| Compound | System | Theory | Remark | Result |
|---|---|---|---|---|
| unsupported (100) nanosheet comprising 6 cationic layers of orthorhombic Pca21-ZrO2 | polar along c, each face carrying 2 HCl per 26 Å² surface cell | one-shot HSE06 on r2SCAN+rVV10 orbitals and geometries | not checked against measurements; the bare film is only metastable | average adsorption energy E_ads per HCl molecule, referenced to the clean slab (negative if favourable) -1.110 eV |
| a free-standing (101) film of 8 cation layers cut from polar orthorhombic (Pca21) HfO2 | polar axis c, with 1 × (O replaced by 2 Cl) on each face per 36 Å² cell | one-shot HSE06 on r2SCAN+rVV10 orbitals and geometries | not checked against measurements; includes the effect of the field from its faces' net charge; the bare film is only metastable; it may have no barrier to the lower form; only metastable | oxygen-to-chlorine substitution energy of the bare film per O replaced by 2 Cl (reactant HCl, byproduct H2O, negative if favorable) -2.646 eV |
| unsupported (101) nanosheet comprising 12 cationic layers of orthorhombic Pca21-Hf0.5Zr0.5O2 | polar direction c, Hf/Zr/Hf/Zr plane sequence, 1×2 slab cell, O²⁻ addition (positive face) and removal (negative face), 1 of each per 74 Å² cell | r2SCAN on r2SCAN+rVV10 geometries | not checked against measurements; the bare film is only metastable | reaction energy per pair of charges placed on the surfaces, relative to the clean slab (negative if favourable) -2.220 eV |